C$_{18}$H$_{10}$N$_{2}$SSe (Pmn2$_{1}$) | r2SCAN+rVV10 shifted to the HSE06 gap | onset of direct absorption at 1 per μm 2.93 eV | computed onset above band gap 0.03 eV | onset of direct absorption at 10 per μm 3.34 eV | direct absorption at 589 nm 0.00 per μm | efficiency of an ideal solar cell 0.5 μm thick by direct absorption 5.2 %
CaPt$_{4}$P$_{6}$ (C2/c) | DFT (r2SCAN) | electrons per atom (filled shells, Pt 5d) 8.8 | band centre from the valence band top (filled shells, Pt 5d) -3.91 eV | electrons per atom (filled shells, P 3p) 3.6 | band centre from the valence band top (filled shells, P 3p) -4.09 eV
YCuPb (P63mc) | DFT (r2SCAN) | unscreened plasma energy of free electrons 1.94 eV | least unscreened plasma energy over polarisations 1.31 eV | lowest plasmon 13.21 eV | sunlight absorbed by an opaque piece 48 % | daylight through a 10 nm film 17 % | width of hyperbolic range 0.00 eV
TlFe$_{2}$PdCl$_{8}$ (C2/m) | r2SCAN+U+rVV10 | energy of formation -0.9 eV/atom